Simulation summary

* La2O2S(01-11)/KCl(100) interface: r2SCAN+rVV10 W_sep 0.280 J m⁻², minimum distance across the interface d_min 2.81 angstrom, dipole-induced potential shift at the interface 0.608 eV
* TaP(103)/KSmS2(10-11) interface: r2SCAN+rVV10 (remark: this method failed a lab check: work of separation) W_sep 0.461 J m⁻²
* Na2Se(111)/Bi2Se3O10(100) interface: r2SCAN+rVV10 W_sep 0.436 J m⁻², minimum distance across the interface d_min 2.23 angstrom, dipole-induced potential shift at the interface -2.32 eV
* stack of two TaOsS4 monolayers: r2SCAN+rVV10 (remark: this method failed a lab check: work of separation) work of separation W_sep 0.363 J m⁻²
* CaPtO3(110)/VFeSb(110) interface: r2SCAN+rVV10 W_sep 3.75 J m⁻², minimum distance across the interface d_min 1.72 angstrom, dipole-induced potential shift at the interface 0.397 eV
* C2/m CuAl(001) on Ima2 Ba2In2O5(100): r2SCAN+rVV10 (remark: this method failed a lab check: work of separation) W_sep 2.23 J m⁻²
* I41/amd Sn(100) on Ibam Ba2ZnAs2(010): r2SCAN+rVV10 (remark: this method failed a lab check: work of separation) W_sep 0.942 J m⁻²
* Cd(0001) on TaN(10−11) (ε-TaN structure): r2SCAN+rVV10 W_sep 1.51 J m⁻², metal–substrate work of adhesion Wa (not exceeding 2σ_metal) 0.919 J m⁻², wetting angle 0 deg, vertical distance across the interface 2.07 angstrom
* Ba2ZrO4(001)/Sb2Se3(101) interface: r2SCAN+rVV10 W_sep 0.271 J m⁻², minimum distance across the interface d_min 2.98 angstrom, dipole-induced potential shift at the interface -0.892 eV
* InS(010)/MgTe(10-10) interface: r2SCAN+rVV10 W_sep 0.709 J m⁻², minimum distance across the interface d_min 2.47 angstrom, dipole-induced potential shift at the interface 0.123 eV
* Nb3Te4(10-10)/TaB2(10-12) interface: r2SCAN+rVV10 W_sep 1.98 J m⁻², minimum distance across the interface d_min 2.42 angstrom, contact potential difference 0.284 eV
* BeO(10-10)/TaBO4(110) interface: r2SCAN+rVV10 W_sep 0.490 J m⁻², minimum distance across the interface d_min 1.83 angstrom, dipole-induced potential shift at the interface 1.45 eV